Calculated properties

formula, functional, d_min(Si-Si) [Å], shortest Si-W contact [Å], d_min(W-W) [Å]
the (307)[010] symmetric tilt grain boundary in C11b WSi2, r2SCAN meta-GGA, 2.29, 2.40, 3.03